Q: What does BLYP+D3 give for ordered CuAl₀.₇₅Ga₀.₂₅Se₀.₅Te₁.₅ in P1, triclinic (remark: doubtful: it includes the strain energy of another functional's geometry)?
A: The energy of mixing from Cu2Ga2SeTe3 and Cu2Al2SeTe3 in the Cm structure is -0.424 meV/atom.